Compound  Space group  Case  Functional  Remark  Magnetic moment per atom [μB/atom]
MnFeCd  Pnma  -  N12  -  1.75
β-manganese(II) pyrovanadate  #12  -1.6% biaxial strain in the (001) plane  PBEsol  doubtful: it relaxed to a cell whose proportions differ from the given one's by over 8%  0.91
ZrRuCo4  #216  -2% biaxial strain in the (001) plane  r2SCAN  -  1.22
C10H24N2NiO6  #5  at 1 GPa  r²SCAN+rVV10  -  0.05